DFT results

At the PBE0 level, ordered CsSrP0.5As0.5 (space group P4mm) (-2.25% (001) biaxial strain, out-of-plane dimension fixed) shows a computed minimum direct band gap of 2.706 eV.

At the GW (G₀W₀@HSE06) level, SrLa2SnO6 (space group R-3) (at the lattice parameters of CaLa2SnO6) shows a computed minimum direct band gap of 6.959 eV.

At the DD-r2SCANH level, YGaI2Cl2 (space group P-1) (-1% equibiaxial strain in (001)) shows a computed minimum direct band gap of 3.335 eV.

At the r2SCAN level, gallium antimonate (space group C2/m) shows a computed minimum direct band gap of 2.243 eV.

At the HSE06+D3(BJ) level, C8H7NO2 (space group P2_1) shows a computed minimum direct band gap of 3.448 eV.

At the LDA level, wurtzite MgS (space group P63mc) shows a computed minimum direct band gap of 3.353 eV.

At the LDA level, C4H10N4Se2 (space group P-1) (pressure: 4 GPa) shows a computed minimum direct band gap of 2.822 eV.

At the WC level, CsCl-type burnt lime (pressure: 4 GPa) shows a computed minimum direct band gap of 2.990 eV. As measured, CaO (phase not stated) at ambient pressure has a smallest direct gap of 6.88 eV (2 K, at X).